Computed values

At the ωB97M-V//ωB97X-D3(BJ) level, the gas-phase dissociative ionization e⁻ + TeEtF → TeEt + F⁺ + 2 e⁻ (remark: not checked against measurements) shows an E_th (thermochemical, 0 K) of 20.99 eV.

According to r²SCAN-D4//ωB97X-D3(BJ), the gas-phase reaction e + Si(SiH3)F → SiH3⁺ + SiF + 2e (remark: not checked against measurements) has an E_th (thermochemical, 0 K) of 10.58 eV.

According to B2GP-PLYP-D3(BJ)//ωB97X-D3(BJ), the reaction Ga(O)H(g) + e⁻ → GaO⁺(g) + H⁻(g) + e⁻ (remark: not checked against measurements) has an E_th (thermochemical, 0 K) of 12.49 eV.

At the PBE0-D3(BJ)//ωB97X-D3(BJ) level, gas-phase negative ion formation via e⁻ + TaCl3I → TaCl2I⁻ + Cl (remark: not checked against measurements) shows an E_th (thermochemical, 0 K) of 2.82 eV.

At the CCSD(T)//ωB97X-D3(BJ) level, the gas-phase dissociative electron attachment e⁻ + PHMe2 → PHMe + CH3⁻ (remark: not checked against measurements) shows an E_th (thermochemical, 0 K) of 2.99 eV.

According to ωB97M-V//ωB97X-D3(BJ), gas-phase negative ion formation via e⁻ + RhH(CO)4 → Rh(CO)4⁻ + H (remark: not checked against measurements; far from the other functionals) has an E_th (thermochemical, 0 K) of 0.34 eV.

At the PBE0-D3(BJ)//ωB97X-D3(BJ) level, gas-phase negative ion formation via e⁻ + CuCl(NH2) → Cu(NH2)⁻ + Cl (remark: not checked against measurements; the double hybrid and the other functionals disagree) shows an E_th (thermochemical, 0 K) of 2.92 eV.

According to CCSD(T)//ωB97X-D3(BJ), the gas-phase ion-pair formation e⁻ + c-Si6H12 → H11Si6⁺ (SMILES [SiH]1[SiH2][SiH2][SiH2][SiH2][SiH2]1) + H⁻ + e⁻ (parent molecule: cyclohexasilane) (remark: not checked against measurements) has an E_th (thermochemical, 0 K) of 9.43 eV.

According to ωB97M-V//ωB97X-D3(BJ), the gas-phase DI channel e⁻ + BCl3(PH3) → 2e⁻ + BCl2(PH3)⁺ + Cl (remark: not checked against measurements) has an E_th (thermochemical, 0 K) of 10.58 eV.

At the r²SCAN-D4//ωB97X-D3(BJ) level, the reaction RhH(CO)3(g) + e⁻ → Rh(CO)3⁺(g) + H⁻(g) + e⁻ (remark: not checked against measurements) shows an E_th (thermochemical, 0 K) of 10.00 eV.

At the CCSD(T)//ωB97X-D3(BJ) level, the reaction AlCl(PH3)(g) + e⁻ → Al(PH3)⁺(g) + Cl⁻(g) + e⁻ (remark: not checked against measurements) shows an E_th (thermochemical, 0 K) of 6.86 eV.

At the B2GP-PLYP-D3(BJ)//ωB97X-D3(BJ) level, dissociative attachment of an electron to the isolated 1:1 tetrahydrofuran adduct of ZnCl2 to give the ZnCl2⁻ anion and free THF (thf: tetrahydrofuran) (remark: not checked against measurements) shows an E_th (thermochemical, 0 K) of -0.24 eV.

At the B2GP-PLYP-D3(BJ)//ωB97X-D3(BJ) level, the gas-phase ion-pair formation e⁻ + PFCl → PCl⁺ + F⁻ + e⁻ (remark: not checked against measurements) shows an E_th (thermochemical, 0 K) of 10.57 eV.

According to r²SCAN-D4//ωB97X-D3(BJ), the gas-phase dissociative electron attachment e⁻ + RhCp(C4H6) → Rh(C4H6) + Cp⁻ (ligand: butadiene) (remark: not checked against measurements) has an E_th (thermochemical, 0 K) of 2.72 eV.

At the r²SCAN-D4//ωB97X-D3(BJ) level, the gas-phase dissociative ionization e⁻ + n-C3F7OCF=CF2 → CF2CFOCF2CF2⁺ (rearranged) + CF3 + 2 e⁻ (parent molecule: perfluoro(propyl vinyl ether)) shows an E_th (thermochemical, 0 K) of 11.69 eV.

According to r²SCAN-D4//ωB97X-D3(BJ), the gas-phase DI channel e⁻ + ZrCl4(CO) → 2e⁻ + ZrCl3(CO)⁺ + Cl (remark: not checked against measurements) has an E_th (thermochemical, 0 K) of 11.75 eV.